Calculated properties

the gas-phase dissociative electron attachment e⁻ + Ti(MeCp)Br3 → TiBr3⁻ + MeCp by ωB97M-V//ωB97X-D3(BJ) (remark: not checked against measurements; far from the other functionals) → thermochemical threshold energy at 0 K 0.58 eV
the gas-phase dissociation TiCpH → TiH + Cp by CCSD(T)//ωB97X-D3(BJ) (remark: not checked against measurements) → bond dissociation energy at 0 K 4.69 eV
freestanding (110)-oriented monoclinic Hf0.5Zr0.5O2 (P21/c) thin film with a thickness of 8 cation layers, alternating Hf and Zr planes, 1 O replaced by NH per 38 Å² cell on each surface by r2SCAN+rVV10 (remark: not checked against measurements; sensitive to the arrangement of H) → mean cation Bader charge in cation layer 1 (counted from the face with the higher vacuum level) 2.56 e, mean cation Bader charge in cation layer 2 (counted from the face with the higher vacuum level) 2.62 e, mean cation Bader charge in cation layer 3 (counted from the face with the higher vacuum level) 2.66 e, mean cation Bader charge in cation layer 4 (counted from the face with the higher vacuum level) 2.66 e, mean cation Bader charge in cation layer 5 (counted from the face with the higher vacuum level) 2.66 e, mean cation Bader charge in cation layer 6 (counted from the face with the higher vacuum level) 2.66 e
amorphous In-Ga oxide (In:Ga = 1:2), O atom (neighbours Ga at 1.83 Å (which has 4 O), Ga at 1.89 Å (3 O), Ga at 1.92 Å (5 O); 3.07 Å from the defect) at an O vacancy (charge +1; the missing O was bonded to 1 In and 3 Ga; nearest metals Ga at 1.8 Å, Ga at 1.8 Å, Ga at 2.3 Å, In at 2.8 Å and Ga at 3.1 Å) by HSE06 on r2SCAN geometries (remark: not checked against measurements; a learned potential made the glass; this form is never the stable one in HSE06) → isotropic ¹⁷O hyperfine coupling -46.7 MHz, principal ¹⁷O hyperfine value (smallest in size) -37.5 MHz, principal ¹⁷O hyperfine value (middle in size) -38.0 MHz, principal ¹⁷O hyperfine value (largest in size) -64.7 MHz
InGaZnO4 (R3m) with Hf on 6.25% of the Ga sites (7.7×10²⁰ cm⁻³), crystal with Ga and Zn in separate layers, periodic array of neutral dopants, at the undoped r2SCAN lattice, no spin-orbit coupling by LAK on r2SCAN geometries (remark: not checked against measurements) → Fermi level above the conduction band edge (undoped host with as many electrons in jellium) 0.973 eV
SiH3(NiPr2) adsorbed on amorphous SiO2 with 4.1 OH per nm², coverage 0.69 per nm², intact by RPBE-D3//r2SCAN+rVV10 (remark: the same calculation in r2SCAN+rVV10 missed its lab check; one small patch, and a learned potential made the glass; the surface is metastable, as it has a lower form; at best metastable, as a reacted form is lower in r2SCAN+rVV10) → adsorption energy (negative if bound) -0.87 eV
Sn-substituted Hf0.5Zr0.5O2 with the tetragonal P42/nmc structure and an Sn cation fraction of 18.8%, fully relaxed Hf13Zr13Sn6O64 supercell, one special quasi-random structure by r2SCAN+rVV10 → effective coordination number of Sn 5.7, mean bond length of Sn 2.064 Å, effective coordination number of Hf 6.2, mean bond length of Hf 2.121 Å, effective coordination number of Zr 6.3, mean bond length of Zr 2.139 Å
amorphous In-Ga-Zn oxide (In:Ga:Zn = 1:4:1), O atom (bonded to 1 In and 3 Ga; 3.99 Å from the defect) at an O vacancy (charge 0; the missing O was bonded to 3 Ga; nearest metals Ga at 1.4 Å, Ga at 1.6 Å, Ga at 2.1 Å, Ga at 2.8 Å and Ga at 3.4 Å) by HSE06 on r2SCAN geometries (remark: such values missed their lab check; a learned potential made the glass) → quadrupole coupling C_Q of ¹⁷O 2.60 MHz